Formula; Symmetry; System; Method; Remark; Result
beta-Ga2Se3; Cc; (010) surface, 17.5 Å film; LAK; -; ionization potential (IP) 5.66 eV
Hf3S5Te; Cm, monoclinic; nanosheet, 2 layers; DFT (LDA); -; vacuum work function 5.28 eV
Pd2Ni2SiGe3; Pm, monoclinic; manganese-for-nickel substitution (Mn_Ni) (next to 4 Ge, 4 Pd and 2 Si), under +3% of biaxial strain in the (001) plane (on the ordered crystal's own axes), 25% Mn; DFT-r2SCAN; -; "density of states within about 0.4 eV of the Fermi energy 0.323 states/eV per atom; spin polarization near EF -17.62 %; M_tot per cell 2.841 μ_B; maximum spin magnetic moment on a single atom 2.924 μ_B"
cubic strontium chloride(111); -; 12.0 Å film; PBE+D4; -; E_vac − E_CBM 2.00 eV
scandium phosphate(100); I-4, tetragonal; 8.6 Å film; DFT-r2SCAN; -; γ_surf 0.95 J m⁻²
GaAlN2(11-20); P3m1, trigonal; 4.8 Å film; PBE0@PBE; -; E_vac − E_CBM 3.23 eV
TiSe2O6; P21/c; Ta substituting for Ti, 1 in 4; DFT-r2SCAN; -; "M_tot per cell 1 μ_B; maximum spin magnetic moment on a single atom 0.295 μ_B"
Sr3Ge2As4; P2_1/c, monoclinic; phosphorus-for-arsenic substitution (P_As) (site 2 of 4), 1 in 16; DFT-PBEsol; -; substitution energy -0.04 eV
HfTa3Se8; Pmmm; -; DFT-PBEsol; -; "ρ 8.049 g/cm3; mean NN distance 2.540 Å; lattice parameter a 3.488 Å; unit-cell parameter b 8.931 Å; lattice constant c 8.962 Å; avg. distance from Se to its 3 NNs 2.569 Å"
Cd3SSe2; Immm, orthorhombic; -; DFT (LDA); -; calculated E_gap 0.00 eV
SrAg4SbBi; R3m, rhombohedral; mercury-for-silver substitution (Hg_Ag) (next to 9 Ag, 1 Bi, 3 Sb and 1 Sr), 1 in 16; DFT (LDA); -; density of states within about 0.4 eV of the Fermi energy 0.208 states/eV per atom
Cu; Fm-3m; Pd substituting for Cu, 1 in 27; DFT-PBE; -; substitution energy -0.48 eV
BaCaF4; R-3m, rhombohedral; sodium-for-barium substitution (Na_Ba), 1 in 4; PBEsol+D3(BJ); doubtful: it includes the strain energy of another functional's geometry; substitution energy 6.60 eV
TiNbC2; R-3m; P substituting for C, 1 in 14; WC; -; density of states within about 0.4 eV of the Fermi energy 0.339 states/eV per atom
TaSi4C5; R3m, rhombohedral; -; DFT-PBEsol; doubtful: the average over energy may be far from the value at the Fermi level itself, and can even change the other way; density of states within about 0.4 eV of the Fermi energy 0.214 states/eV per atom
Al2SeS; -; Sb substituting for Se in a sheet, 1 in 9; PBE+D3(BJ); doubtful; vacuum work function 5.34 eV
Si8C7Ge; Pm, monoclinic; boron-for-carbon substitution (B_C) (site 7 of 7), 7.14% B; DFT-r2SCAN; -; "lattice parameter a 5.588 Å; unit-cell parameter b 3.131 Å; lattice constant c 10.69 Å; average distance from the dopant site to its 4 nearest neighbors 1.954 Å; per-atom volume change ΔV/V0 1.321 %"
Sb2Se2Te; R-3m, rhombohedral; nanosheet, 1 layer; DFT-HSE06; -; E_vac − E_CBM 4.52 eV
M'-type yttrium tantalate; -; neutral vacancy on the oxygen sublattice (V_O) (3-fold site), 24-atom cell; DFT-PBE; -; largest displacement magnitude among host-lattice atoms 0.211 Å
PbSnSeTe; R3m; Br substituting for Te, 1 in 7; PET-OMAD-S (machine-learned potential); -; substitution energy -0.60 eV
In2GaSb3; Cc, monoclinic; -; DFT-r2SCAN; -; E_f -0.22 eV per atom
ZrNbBSi(11-20); R3m, rhombohedral; 3.4 Å film; RPBE; -; ionization potential (IP) 4.00 eV
AgCuAl2(11-20); R3m, rhombohedral; 4.3 Å film; vdW-DF; -; vacuum work function 4.03 eV
Mn2NiPd3Ge3; Amm2, orthorhombic; -; DFT-r2SCAN; -; "density of states within about 0.4 eV of the Fermi energy 0.416 states/eV per atom; spin polarization near EF -40.57 %; maximum spin magnetic moment on a single atom 3.802 μ_B"